| compound | system | functional | remark | result |
|---|---|---|---|---|
| amorphous gallium-zinc oxide (1:5 Ga:Zn) | Zn atom (bonded to 4 O at 1.95 to 2.00 Å), sample 7, generated by quenching, no defect introduced | r2SCAN meta-GGA | such values missed their lab check; a learned potential made the glass | ⁶⁷Zn NQCC (C_Q) -15.9 MHz; quadrupolar asymmetry parameter ηQ 0.65 |
| amorphous Ga-Zn oxide (Ga:Zn = 1:2) | Zn atom (bonded to 4 O; 3.95 Å from the defect) at interstitial H (charge -1; as a hydroxyl; nearest metals Zn at 2.4 Å, Ga at 2.6 Å, Zn at 2.6 Å, Ga at 2.6 Å and Zn at 3.0 Å) | LAK on r2SCAN geometries | such values missed their lab check; a learned potential made the glass; metals trap two of the electrons, and in HSE06 such forms are almost never as stable as charge +1 | ⁶⁷Zn NQCC (C_Q) -37.3 MHz |
| amorphous indium-zinc oxide (1:3 In:Zn) | Zn atom (bonded to 4 O at 1.94 to 1.99 Å), sample 6, generated by quenching, no defect introduced | HSE06 on r2SCAN geometries | such values missed their lab check; a learned potential made the glass | ⁶⁷Zn NQCC (C_Q) -12.5 MHz |
| amorphous indium-zinc oxide (2:1 In:Zn) | Zn atom (bonded to 4 O; 3.93 Å from the defect) at an O vacancy with one H 2.5 Å away (charge -1; as H on metal; the missing O was bonded to 4 In; the metals nearest to the vacant site are In at 1.6 Å, In at 1.9 Å, In at 2.4 Å, In at 2.6 Å and Zn at 3.6 Å) | LAK on r2SCAN geometries | such values missed their lab check; a learned potential made the glass; it may ionize in a larger cell; metals trap two of the electrons, and in HSE06 such forms are almost never as stable as charge +1 | ⁶⁷Zn NQCC (C_Q) -13.7 MHz |
| amorphous In-Ga-Zn oxide (In:Ga:Zn = 1:2:1) | Zn atom (neighbours O at 1.94, 1.95, 2.02 and 2.05 Å; nearest metal Ga at 2.97 Å; 2.21 Å from the defect) at interstitial H (charge +1; as a hydroxyl; nearest metals Zn at 2.2 Å, Zn at 2.6 Å, Ga at 2.7 Å, Ga at 2.8 Å and In at 2.9 Å) | HSE06 on r2SCAN geometries | such values missed their lab check; a learned potential made the glass | ⁶⁷Zn NQCC (C_Q) 19.1 MHz; quadrupolar asymmetry parameter ηQ 0.66 |
| low-density amorphous structure of InGaZnO4 at 5.24 grams per cubic centimetre | Zn atom (bonded to 3 O; to 4 O without the defect; 3.61 Å from the defect) at interstitial H (charge -1; as a hydroxyl; nearest metals Zn at 2.6 Å, In at 2.7 Å, Ga at 3.4 Å, Ga at 3.5 Å and Zn at 3.6 Å) | r2SCAN meta-GGA | such values missed their lab check; a learned potential made the glass; metals trap two of the electrons, and in HSE06 such forms are almost never as stable as charge +1; includes a lasting rearrangement of the glass | ⁶⁷Zn NQCC (C_Q) 53.0 MHz; quadrupolar asymmetry parameter ηQ 0.19 |
| amorphous phase of In-Ga-Zn-O with 2:1:3 cation stoichiometry | Zn atom (bonded to 4 O and 1 H; to 4 O without the defect; 1.73 Å from the defect) at interstitial H (charge -1; as H on metal; nearest metals Zn at 1.6 Å, Zn at 1.7 Å, Ga at 2.5 Å, Zn at 2.5 Å and Ga at 3.0 Å) | r2SCAN meta-GGA | such values missed their lab check; a learned potential made the glass; usually not the lowest form at this charge | ⁶⁷Zn NQCC (C_Q) -19.1 MHz; quadrupolar asymmetry parameter ηQ 0.76 |
| amorphous gallium-zinc oxide (1:1 Ga:Zn) | Zn atom (bonded to 5 O; to 4 O without the defect; 3.26 Å from the defect) at an O vacancy holding two H (charge +2; as one H on metal and a hydroxyl; the missing O was bonded to 2 Ga and 1 Zn; nearest metals Ga at 1.5 Å, Zn at 2.4 Å, Ga at 2.5 Å, Zn at 3.1 Å and Zn at 3.3 Å) | HSE06 on r2SCAN geometries | such values missed their lab check; a learned potential made the glass | ⁶⁷Zn NQCC (C_Q) -11.0 MHz |
| amorphous In-Zn oxide (In:Zn = 1:5) | Zn atom (neighbours O at 1.93, 1.96 and 2.01 Å; H at 1.75 Å; nearest metal Zn at 2.85 Å; 1.75 Å from the defect) at an O vacancy holding one H (charge +1; as H on metal; the missing O was bonded to 2 In and 2 Zn; nearest metals Zn at 2.0 Å, Zn at 2.0 Å, In at 2.2 Å, In at 2.9 Å and Zn at 3.2 Å) | HSE06 on r2SCAN geometries | such values missed their lab check; a learned potential made the glass | ⁶⁷Zn NQCC (C_Q) 7.6 MHz; quadrupolar asymmetry parameter ηQ 0.64 |
| amorphous phase of In-Ga-Zn-O with 1:3:6 cation stoichiometry | Zn atom (bonded to 4 O; 3.60 Å from the defect) at interstitial H (charge -1; as a hydroxyl; nearest metals Zn at 2.3 Å, Zn at 2.5 Å, Ga at 2.6 Å, Ga at 2.6 Å and Zn at 2.7 Å) | r2SCAN meta-GGA | such values missed their lab check; a learned potential made the glass; it may ionize in a larger cell; metals trap two of the electrons, and in HSE06 such forms are almost never as stable as charge +1 | ⁶⁷Zn NQCC (C_Q) -25.5 MHz; quadrupolar asymmetry parameter ηQ 0.58 |
| amorphous phase of In-Ga-Zn-O with 5:1:6 cation stoichiometry | Zn atom (bonded to 5 O; 3.20 Å from the defect) at an O vacancy with one H 2.7 Å away (charge -1; as H on metal; the missing O was bonded to 2 In and 2 Zn; the metals nearest to the vacant site are In at 1.7 Å, Zn at 1.9 Å, In at 2.0 Å, Zn at 2.7 Å and Ga at 3.6 Å) | HSE06 on r2SCAN geometries | such values missed their lab check; a learned potential made the glass; it may ionize in a larger cell; metals trap two of the electrons, and in HSE06 such forms are almost never as stable as charge +1 | ⁶⁷Zn NQCC (C_Q) 14.6 MHz |
| amorphous indium-zinc oxide (1:2 In:Zn) | Zn atom (neighbours O at 2.06, 2.08, 2.10 and 2.12 Å; H at 1.72 Å; nearest metal Zn at 2.93 Å; 1.72 Å from the defect) at an O vacancy with one H 2.9 Å away (charge -1; as H on metal; the missing O was bonded to 4 Zn; the metals nearest to the vacant site are Zn at 1.5 Å, Zn at 1.6 Å, Zn at 1.8 Å, Zn at 2.3 Å and Zn at 3.2 Å) | r2SCAN meta-GGA | such values missed their lab check; a learned potential made the glass; it may ionize in a larger cell; metals trap two of the electrons, and in HSE06 such forms are almost never as stable as charge +1 | ⁶⁷Zn NQCC (C_Q) -12.2 MHz; quadrupolar asymmetry parameter ηQ 0.30 |
| amorphous phase of In-Ga-Zn-O with 1:1:2 cation stoichiometry | Zn atom (bonded to 4 O; 3.10 Å from the defect) at an O vacancy with one H 4.8 Å away (charge -1; as H on metal; the missing O was bonded to 1 In and 2 Zn; the metals nearest to the vacant site are In at 1.4 Å, Zn at 2.0 Å, Zn at 2.5 Å, Zn at 3.1 Å and Zn at 3.3 Å) | HSE06 on r2SCAN geometries | such values missed their lab check; a learned potential made the glass; metals trap two of the electrons, and in HSE06 such forms are almost never as stable as charge +1 | ⁶⁷Zn NQCC (C_Q) -21.5 MHz |
| amorphous phase of In-Ga-Zn-O with 1:1:4 cation stoichiometry | Zn atom (bonded to 4 O; 3.58 Å from the defect) at an O vacancy holding one H (charge -1; as H on metal; the missing O was bonded to 1 In and 3 Zn; nearest metals Zn at 1.7 Å, Zn at 1.9 Å, Zn at 2.0 Å, In at 2.4 Å and Zn at 3.6 Å) | r2SCAN meta-GGA | such values missed their lab check; a learned potential made the glass; it may ionize in a larger cell; metals trap two of the electrons, and in HSE06 such forms are almost never as stable as charge +1; includes a lasting rearrangement of the glass | ⁶⁷Zn NQCC (C_Q) 19.4 MHz; quadrupolar asymmetry parameter ηQ 0.83 |